Computed values

SevenNet-l3i5 (machine-learned potential) run on ordered Ga0.5Al0.5As0.5Sb0.5 [R3m, No. 160], Pb_Ga center (next to 4 As), 1 out of 8 finished: substitution energy = 0.8 eV
PET-OMat-S (machine-learned potential) run on (10-10)-oriented PtPdSb2 surface [P-3m1, No. 164], 10.7-Å-thick slab finished: specific surface energy = 0.6 J m⁻²
PBEsol run on InZnRhSr [R3m, No. 160] finished: Debye temperature from elastic constants = 206.8 K
r2SCAN run on Pt2SnSe6, In_Sn center in a sheet, 1 out of 4 finished: substitution energy = 0.6 eV
HSE06 run on ordered CsAu2As0.5P0.5 [Amm2, No. 38] finished: As–neighbour distance averaged over the 4 closest atoms = 2.447 angstrom
HSEsol run on Sc3Zn7Ga2 [C2/m], (100) surface, 8.5 Å film (remark: doubtful: it includes the strain energy of another functional's geometry) finished: specific surface energy = 1.2 J m⁻²
vdW-DF run on Zn9Pt2Y3 [C2/m, No. 12], V_Zn^× center (9-fold site), 28-site supercell finished: DOS within ~0.4 eV of EF = 0.516 states/eV per atom
BEEF-vdW run on (110)-oriented Co4Mn surface [I4/m, No. 87], 7.7-Å-thick slab (remark: doubtful: it includes the strain energy of another functional's geometry) finished: specific surface energy = 2.4 J m⁻²
HSE06 run on ilmenite-type ZnSnO3 [R-3], Ti substituting for Sn, 1 in 8 finished: substitution energy = -4.6 eV
AM05 run on In4N3P [P3m1], neutral In vacancy (site 2 of 4), 32-atom cell finished: DOS within ~0.4 eV of EF = 0.248 states/eV per atom
rSCAN run on ordered Mg0.5Zn0.5Si0.5Ge0.5O3 [Cm, No. 8] finished: electron band mass = 0.32 m0
PBEsol run on Al2MgO4 spinel [Fd-3m, No. 227], Ti_Al center, 1 out of 16 finished: total spin moment per cell = 1 μB, largest local magnetic moment (spin contribution) = 0.744 μB
rev-vdW-DF2 run on ordered Ta0.75Nb0.25C [Pm-3m, No. 221] finished: calculated band gap = 0.0 eV
PBEsol run on Si5C [Cmc21], neutral Si vacancy (site 5 of 5), 60-atom cell finished: DOS within ~0.4 eV of EF = 0.105 states/eV per atom
PET-OMAD-S (machine-learned potential) run on Al2CS [P-4m2, No. 115], Ge_C center, 1 out of 8 finished: substitution energy = 1.1 eV
HSE06 run on Ni12CoRh3 [P4/mmm, No. 123] finished: E_f = -0.1 eV atom⁻¹
PBEsol run on Ga2In4N3As3 [P3m1, No. 156], Cd_In center (site 4 of 4), 1 out of 16 finished: DOS within ~0.4 eV of EF = 0.159 states/eV per atom
PBEsol run on HgSnZnMgTe4 [C2, No. 5] finished: crystal density = 5.472 g/cm^3, average distance from each atom to its closest neighbor = 2.743 angstrom, Hg–neighbour distance averaged over the 4 closest atoms = 2.832 angstrom, Sn–neighbour distance averaged over the 4 closest atoms = 3.051 angstrom
optB88-vdW run on (100)-oriented Ga2Mg4Sr surface [Cmmm, No. 65], 11.3-Å-thick slab (remark: doubtful: it includes the strain energy of another functional's geometry) finished: specific surface energy = 0.9 J m⁻²
optB88-vdW run on Ca2Pd3Al4Ge [P-4m2], Y substituting for Ca, 1 in 8 (remark: doubtful: it includes the strain energy of another functional's geometry) finished: substitution energy = -0.4 eV
PBEsol run on TaCrGa [C2/m], Fe substituting for Cr, 1 in 12 finished: DOS within ~0.4 eV of EF = 0.782 states/eV per atom, spin polarisation of the electronic states near the Fermi level = 0.97 %, total spin moment per cell = 0.977 μB, largest local magnetic moment (spin contribution) = 0.944 μB
PBEsol+DMFT run on In5MnLa [P4/mmm, No. 123], V_In^× center (11-fold site), 28-site supercell finished: largest lasting magnetic moment of any d shell in the paramagnetic regime = 3.469 μB, largest instantaneous d-shell moment m_inst = 3.613 μB
optB86b-vdW run on Zn4CdMgTe6 [P3m1, No. 156], V_Te^× center (site 1 of 6), pure-element reservoirs, 48-atom supercell (remark: doubtful: it includes the strain energy of another functional's geometry) finished: energy of formation = 2.0 eV
HISS run on (001)-oriented TaZr2Ge6 surface [C222, No. 21], 13.9-Å-thick slab (remark: doubtful: it includes the strain energy of another functional's geometry) finished: specific surface energy = 1.8 J m⁻²